{"compound": "orthorhombic Ta3ZrB4", "space_group": "Pmm2, #25", "method": "GAM", "remark": "doubtful: it includes the strain energy of another functional's geometry", "E_form [eV per atom]": -0.96}
{"compound": "monoclinic GaGe", "space_group": "Cm, #8", "method": "PET-MAD-S 1.6 (machine-learned potential)", "E_form [eV per atom]": 0.10}
{"compound": "Ba2LaSbO6", "space_group": "R-3", "method": "r2SCAN", "E_form [eV per atom]": -2.93}
{"compound": "monoclinic Al2Cu3AgNi", "space_group": "Cm, #8", "method": "r2SCAN+rVV10", "E_form [eV per atom]": -0.18}
{"compound": "tetragonal Ga4InSb5", "space_group": "I-4m2, #119", "method": "PET-OMat-S+D3(BJ) (machine-learned potential)", "E_form [eV per atom]": -0.07}
{"compound": "rhombohedral Al2Ga2AsSb3", "space_group": "R3m, #160", "method": "MACE-MPA-0 (machine-learned potential)", "E_form [eV per atom]": -0.20}
{"compound": "orthorhombic Ni5Ta", "space_group": "Cmmm, #65", "method": "r2SCAN+rVV10", "E_form [eV per atom]": -0.20}
{"compound": "orthorhombic Zn2SnMgO4", "space_group": "Pmm2, #25", "method": "PBEsol", "E_form [eV per atom]": -1.57}
{"compound": "orthorhombic Al2ZnTi3", "space_group": "Cmmm, #65", "method": "TM", "E_form [eV per atom]": -0.35}
{"compound": "hexagonal SnCuZr", "space_group": "P-6m2, #187", "method": "LDA", "remark": "doubtful: it includes the strain energy of another functional's geometry", "E_form [eV per atom]": -0.41}
{"compound": "monoclinic Sr6S5", "space_group": "C2/m, #12", "method": "revTPSS", "remark": "doubtful: it includes the strain energy of another functional's geometry", "E_form [eV per atom]": -2.02}
{"compound": "trigonal MoWTa2N4", "space_group": "P3m1, #156", "method": "SCAN", "remark": "doubtful: it includes the strain energy of another functional's geometry", "E_form [eV per atom]": -0.73}
{"compound": "Ta3W2Ni", "space_group": "P4/mmm", "method": "SevenNet-l3i5 (machine-learned potential)", "E_form [eV per atom]": -0.17}
{"compound": "orthorhombic GaB4N4Sb", "space_group": "Imm2, #44", "method": "PBEsol", "E_form [eV per atom]": -0.26}
{"compound": "tetragonal In2BaTe4", "space_group": "P4/nbm, #125", "method": "r2SCAN", "E_form [eV per atom]": -0.98}
{"compound": "TiCu3", "space_group": "P4/mmm", "method": "HSE06", "remark": "doubtful: it includes the strain energy of another functional's geometry", "E_form [eV per atom]": 0.06}